Computed values

## amorphous gallium-zinc oxide (1:2 Ga:Zn), O atom (bonded to 1 Ga and 2 Zn; 2.93 Å from the defect) at interstitial H (charge -1; as a hydroxyl; nearest metals Zn at 2.5 Å, Zn at 2.7 Å, Zn at 2.8 Å, Ga at 2.9 Å and Ga at 3.0 Å)
LAK on r2SCAN geometries results
remark: such values missed their lab check; a learned potential made the glass; it may ionize in a larger cell; metals trap two of the electrons, and in HSE06 such forms are almost never as stable as charge +1
electric quadrupole coupling constant C_Q of the O-17 nucleus: 4.86 MHz

## bare Mo(110) surface, reaction Mo(NtBu)2(NMe2)2 → Mo(NtBu)2(NMe2)* + NMe2* (Mo(NtBu)2(NMe2)2 = bis(tert-butylimido)bis(dimethylamido)molybdenum) at a full inhibitor layer of ethanol (bound by EtOH → C2H5O* + ½ H2; 5.9 per nm²), cell footprint 1.54 nm², gas pressure set to 10 Pa
transition-state theory on r2SCAN+rVV10 results
remark: not checked against measurements; a product has no bond to the surface, and might desorb; an unconfirmed saddle; its electronic state is in doubt; the inhibitors move aside, over an unknown barrier; with estimated vibrations
log10(net TOF / s⁻¹) at 150 °C, without competing reactions: -33.2
log10(net TOF / s⁻¹) at 250 °C, without competing reactions: -28.3
log10(net TOF / s⁻¹) at 350 °C, without competing reactions: -25.1

## densified amorphous SiO2, one H2 molecule, at one cell's lowest site, centred 2.7 Å from the nearest atom of the undisturbed glass, closest contact H to O 2.47 Å, at rest
r2SCAN+rVV10 results
remark: the glass is a bond-switching model
highest harmonic vibrational wavenumber of the guest in the rigid glass: 4370 cm-1
2nd highest harmonic frequency from the guest-only partial Hessian: 410 cm-1
harmonic vibrational frequency of the guest's 3rd highest mode with the glass atoms frozen: 380 cm-1
harmonic vibrational frequency of the guest's 4th highest mode with the glass atoms frozen: 240 cm-1
harmonic vibrational frequency of the guest's 5th highest mode with the glass atoms frozen: 220 cm-1
harmonic vibrational frequency of the guest's 6th highest mode with the glass atoms frozen: 140 cm-1

## supported Sn_3 cluster on bare c-TaN(100) with a distorted substrate, most stable structure located, not reacted with the substrate
PBEsol results
remark: the same calculation in r2SCAN+rVV10 missed its lab check; the program warned about an electronic state; a soft, vacancy-free slab, unlike the real crystal
per-atom atomisation energy of the adsorbed cluster into gas-phase atoms, leaving the clean slab: 3.62 eV

## a 6-atom Nb cluster on W(110), lowest form found, unreacted with the surface
PBEsol results
remark: the same calculation in r2SCAN+rVV10 missed its lab check; the program warned about an electronic state
per-atom atomisation energy of the adsorbed cluster into gas-phase atoms, leaving the clean slab: 7.67 eV

## a free-standing (111) film of 3 cation layers cut from cubic (Fm-3m) HfO2, bare, held to its symmetry
r2SCAN+rVV10 results
remark: the same calculation in HSE06 missed its lab check; keeps its phase only while its symmetry is held; the k-mesh can miss a band edge
ionization energy from the bulk VBM averaged over both surfaces: 7.14 eV

## LaNiSi in I41md, r2SCAN structure
r2SCAN results
ballistic conductance per unit area across the (001) plane: 0.245 ×10¹⁵ S/m²
ballistic conductance per unit area across the (100) plane: 0.387 ×10¹⁵ S/m²
ballistic conductance per unit area across the (110) plane: 0.416 ×10¹⁵ S/m²
ballistic conductance per unit area across the (101) plane: 0.382 ×10¹⁵ S/m²
ballistic conductance per unit area across the (111) plane: 0.410 ×10¹⁵ S/m²

## water attack facilitated by H$_3$PO$_4$(aq) on the SiN_x model cluster SiF$_3$-N(SiH$_3$)$_2$ with rupture of the Si–N bond, extra explicit waters: 3, etchant: 1 M, mechanism: associative
ωB97M-V/SMD//B3LYP-D4 results
remark: this method missed its lab check; a lower path may exist; ωB97M-V's Si-N barriers are far below those from measured etch rates
contribution of the gas-phase electronic energy to Δ‡G at T = 25 °C: -42.8 kJ/mol
continuum solvation term of the activation Gibbs energy ΔG‡ at 25 °C: 13.6 kJ/mol
zero-point energy contribution to the Gibbs free energy of activation at 25 °C: 3.9 kJ/mol
thermal enthalpy correction to ΔG‡ (excluding ZPE) at 25 °C: -5.6 kJ/mol
-TΔS term in the Gibbs free energy barrier at 25 °C: 70.9 kJ/mol

## AlCl3/InP(100)-(2×2), P dimers with one H apiece, coverage 0.72 × 10¹⁴ cm⁻², molecular state
HSE06-D3//r2SCAN+rVV10 results
remark: not checked against measurements; counts from the monomer, though the vapour can be largely dimers
electronic adsorption energy ΔE$_{ads}$, exothermic negative: -2.08 eV

## a-Ta$_2$O$_5$ (4.7 OH/nm²), reaction O-[C3H9Si]* + MoCl5 → O-MoCl4* + [C3H9Si]Cl at a full inhibitor layer of (dimethylamino)trimethylsilane (bound by SiMe3(NMe2) + H* → SiC3H9* + C2H7N; 3.9 per nm²), less one molecule per cell,, in-plane cell area 1.27 nm²
r2SCAN+rVV10 results
remark: one patch of a glass that a learned potential made; the slab has a lower form
transition-state Bader charge of the reacting O atom: -1.15 e
transition-state Bader charge of the reacting Si atom: 2.89 e
transition-state Bader charge of the reacting Mo atom: 2.04 e
transition-state Bader charge of the reacting Cl atom: -0.62 e

## gas-phase dissociation Ge(NMe2) → Ge + NMe2
PBE0-D3(BJ)//ωB97X-D3(BJ) results
remark: not checked against measurements; an atom's spin-orbit lowering may be too small
BDE(0 K): 3.13 eV

## H-passivated AlN(0001), except at the reaction site, reaction GaH(g) + NH2* → NH(GaH2)* (insertion in a surface bond) at a surface Al atom, H on 3 of every 4 surface atoms, including a neighbouring Al, 1.00 nm² slab cell
RPBE//r2SCAN+rVV10 results
remark: not checked against measurements; the surface rearranged as it relaxed
ΔE$_{ads}$ before reaction (negative if bound): -1.98 eV
energy of reaction, from isolated reactants to product: -1.34 eV